DFT results

Crystal; Space group; Case; Functional; Remark; Result
hydrogen-passivated germanium (110) surface outside the reaction site; -; reaction SiH3Cl(g) → SiH2Cl* + H* (dissociative adsorption) at two bonded surface atoms (bare Ge and bare Ge), 1.36 nm² cell; rev-vdW-DF2//r²SCAN+rVV10; not checked against measurements; "adsorption energy before reaction (negative if bound) -0.29 eV; reaction energy (from the separated reactants to the product) -1.27 eV"
wurtzite ZnO with Mg on 25% of the cation sites; -; stress-free, one quasi-random Zn36Mg12O48 cell; HSE06 on r²SCAN+rVV10 geometries; this method missed its lab check; calculated band gap (counting any defect levels) 3.15 eV
Bi2PdO4; I4cm; r2SCAN structure; r²SCAN + spin-orbit coupling; it has a gap, or nearly one, in some functional, so may be no metal; "product ρλ of resistivity and mean free path (constant mean free path, along a) 77.5 ×10⁻¹⁶ Ω m²; product ρλ of resistivity and mean free path (constant mean free path, along c) 63.3 ×10⁻¹⁶ Ω m²; product ρλ of resistivity and mean free path (constant mean free path, from the conductivity's mean over directions) 72.1 ×10⁻¹⁶ Ω m²"
amorphous In-Ga-Zn oxide (In:Ga:Zn = 3:1:2); -; Ga atom (bonded to 4 O at 1.80 to 1.87 Å), defect-free, quenched sample 3; LAK on r²SCAN geometries; "such values missed their lab check; a learned potential made the glass"; quadrupole coupling C_Q of ⁷¹Ga 9.7 MHz